Within DFT-r2SCAN, BaSc2Se4 (Pnma) is found to have a bulk modulus of 61 GPa.

Within DFT-r2SCAN, Na2HfP2 (P-3m1) is found to have a bulk modulus of 43 GPa.

Within DFT-r2SCAN, NaNiO$_{4}$V (Imma) is found to have a bulk modulus of 137 GPa.

Within DFT-r2SCAN, hafnium carbonate (P2$_{1}$/c) is found to have a bulk modulus of 19 GPa.

CdCs$_{2}$S$_{3}$Sc$_{2}$Se$_{3}$Zn (Amm2) was studied in DFT-r2SCAN, where its bulk modulus equals 31 GPa.

Ba8O(O2)7 (C2/m) was studied in DFT-r2SCAN, where its bulk modulus equals 75 GPa.

BiAlO4 (I41md) was studied in DFT-r2SCAN, where its bulk modulus equals 180 GPa.

Within DFT-r2SCAN, B$_{2}$RbTa$_{8}$Te$_{8}$ (Pmn2$_{1}$) is found to have a bulk modulus of 22 GPa.

NiZn20Si19P40 (P1) was studied in DFT-r2SCAN, where its bulk modulus equals 92 GPa.

Al$_{4}$BaRh$_{4}$ (P4/nmm) was studied in r²SCAN+rVV10, where its bulk modulus equals 60 GPa.

C$_{3}$Cr$_{2}$Hf$_{2}$ (C2/m) was studied in DFT-r2SCAN, where its bulk modulus equals 194 GPa.

K$_{2}$S$_{3}$SbSe$_{2}$V (Pm) was studied in r²SCAN+rVV10, where its bulk modulus equals 15 GPa.

Al$_{3}$CuTi$_{2}$ (R-3m) was studied in DFT-r2SCAN, where its bulk modulus equals 127 GPa.

Within DFT-r2SCAN, Zr3Te2 (I4/mmm) is found to have a bulk modulus of 41 GPa.

Within DFT-r2SCAN, F$_{2}$ORu (Cmmm) is found to have a bulk modulus of 44 GPa.

Al$_{2}$N$_{2}$Tl (P3m1) was studied in DFT-r2SCAN, where its bulk modulus equals 87 GPa.